According to DFT (PBEsol), hydrogen diffusion along the CSL heterointerface of Ir(111) and β-phase Si3N4(0001) (matched at 25:3 surface cells, rotated by 30°, Si3N4 strained by 3.2% and 3.2%) (remark: the same calculation in r2SCAN missed its lab check; an idealized interface; some host atoms leave their sites in the lowest form) has an energy change on segregation from the lowest-energy site in bulk Ir (negative if energetically favourable) of -1.84 eV.
At the RPBE level, interstitial C atom at the boundary between fcc Ir grains meeting on (1 -4 1)/(-11 -4 5), asymmetric Σ27, 35.4° (site ranked 18 of 148 from the most stable by a learned potential, 1.06 solute atoms per nm²) (remark: not checked against measurements) shows an impurity segregation energy from the most stable site in the iridium bulk (negative if the impurity is bound) of -1.53 eV.
At the DFT (r2SCAN) level, interfacial diffusion of Hf along the Ti-terminated Ir(111)–TiN(111) coincidence boundary (matched at 16:13 surface cells, rotated by 13.9°, TiN strained by 0.8% and 0.8%) (remark: this method missed its lab check; an idealized interface; metastable, as the host can rebuild around the defect) shows an energy change on segregation from the lowest-energy site in bulk Ir (negative if energetically favourable) of 0.05 eV.
At the DFT (PBEsol) level, N diffusion along the coincidence interface of Ir(111) with N-terminated WC-type TaN(0001) (matched at 16:13 surface cells, rotated by 13.9°, TaN strained by 2.7% and 2.7%) (remark: the same calculation in r2SCAN missed its lab check; an idealized interface; some host atoms leave their sites in the lowest form) shows an energy change on segregation from the lowest-energy site in bulk Ir (negative if energetically favourable) of -1.67 eV.